Calculated properties

GaAlO3 (space group R32), interstitial Ga by DFT-HSE06 -> ε(+3/+1) − Ev 4.44 eV, Ec − ε(+3/+1) 1.59 eV
NaAlSiO4 (space group Pca21), B on Si's site, site 4a at 0.22 0.05 0.37 by DFT-HSE06 (remark: further charges may be stable) -> ε(+1/0) − Ev 0.48 eV, Ec − ε(+1/0) 6.04 eV, ε(0/-1) − Ev 2.02 eV, Ec − ε(0/-1) 4.50 eV
barium zirconium oxide (BaZrO3) (space group R-3c), Zr_{i} center by DFT-HSE06 -> ε(0/-1) − Ev 4.36 eV, Ec − ε(0/-1) 0.34 eV
Mg2(BO3)F (space group Pnma), F_{O} center, Wyck. 4c, x/a = 0.03, y/b = 0.25, z/c = 0.86 by r²SCAN with HSE06 band edges -> ε(+1/-1) − Ev 4.75 eV, Ec − ε(+1/-1) 1.79 eV